Simulation summary

We ran DFT-PBEsol on rhombohedral Au$_{2}$CdSr (space group R$\bar{3}$m) (in the SrAu$_{2}$In lattice) (remark: doubtful) and found that its intraband plasma energy for polarisation parallel to the c axis is 3.778 eV and its (ρλ)_c is 28.04 10⁻¹⁶ Ω m².

We ran DFT-PBEsol on tetragonal ordered Sr$_{1.5}$Ca$_{0.5}$Mg (space group P4/mmm) (in the Ba$_{3}$CaMg$_{2}$ lattice) (remark: doubtful) and found that its intraband plasma energy for polarisation parallel to the c axis is 2.969 eV.

We ran DFT (r2SCAN) on tetragonal AgCu$_{3}$ (space group I4/mmm) (in the Pd$_{3}$Ag lattice) (remark: doubtful) and found that its intraband plasma energy for polarisation parallel to the c axis is 8.533 eV.

We ran DFT (r2SCAN) on trigonal Mo$_{2}$Zn (space group P$\bar{3}$m1) (in the Mo$_{2}$Al lattice) (remark: doubtful) and found that its intraband plasma energy for polarisation parallel to the c axis is 4.436 eV.

We ran WC on tetragonal TaZn (space group P4/mmm) (remark: doubtful) and found that its intraband plasma energy for polarisation parallel to the c axis is 3.755 eV.

When rhombohedral vanadium aluminium carbide (V$_{2}$AlC) (space group R3m) is calculated with DFT-PBEsol, the intraband plasma energy for polarisation parallel to the c axis is 2.189 eV, the directionally averaged resistivity–mean free path product is 11.94 10⁻¹⁶ Ω m², the product of resistivity and electron mean free path in the ab plane is 9.015 10⁻¹⁶ Ω m², the (ρλ)_c is 34.05 10⁻¹⁶ Ω m², the total energy with respect to the P63/mmc structure is 13.10 meV per atom and the ν$_{VRH}$ is 0.196. Measurements on V2AlC (211 MAX phase, P63/mmc) find a Poisson's ratio of 0.2.

We ran DFT-PBEsol on tetragonal Ag$_{4}$HfSc (space group P4/mmm) (remark: doubtful) and found that its intraband plasma energy for polarisation parallel to the c axis is 1.878 eV and its (ρλ)_c is 77.63 10⁻¹⁶ Ω m².

We ran DFT-PBEsol on LaAgSb (space group P-6m2) and found that its intraband plasma energy for polarisation parallel to the c axis is 3.268 eV, its directionally averaged resistivity–mean free path product is 17.46 10⁻¹⁶ Ω m², its product of resistivity and electron mean free path in the ab plane is 19.85 10⁻¹⁶ Ω m², its (ρλ)_c is 14.07 10⁻¹⁶ Ω m², its ν$_{VRH}$ is 0.261 and its polycrystalline P-wave velocity is 4.077 km/s.